Computed values

- Al in place of Hf at the 180° domain wall on (100) in polar orthorhombic (Pca21) HfO2, with the tetragonal pattern kept and the polar layers in register, charge -1, defect at (0.5, 0, 0.5) of the non-polar parent's cell, one defect per 51 Å² of wall: r²SCAN+rVV10 shortest Al bond length at the most stable site at the domain wall 1.83 Å, QTAIM (Bader) net charge of Al at its lowest-energy position at the domain wall 2.59 e, shortest bond length of Al in the energetically favoured domain 1.89 Å, net atomic charge of Al from Bader analysis, preferred domain 2.59 e
- Al-doped 180° (010) domain wall (Al on the Zr site) in the polar orthorhombic Pca2_1 phase of ZrO2, no sign change of the tetragonal X2⁻ mode, polar layers in register, net charge -1, defect at fractional position (0, 0, 0) of the nonpolar parent, wall area 54 Å² per defect: r²SCAN+rVV10 shortest Al bond length at the most stable site at the domain wall 1.83 Å, QTAIM (Bader) net charge of Al at its lowest-energy position at the domain wall 2.58 e, shortest bond length of Al in the energetically favoured domain 1.90 Å, net atomic charge of Al from Bader analysis, preferred domain 2.60 e